## In3P2As in #44
DFT-r2SCAN results
effective mass of electrons: 0.05 m0

## NbLaBa2O6 in #12, -1.2% biaxial strain in the (001) plane
DFT-PBEsol results
remark: without LO-TO splitting
highest Γ-point phonon frequency: 759 1/cm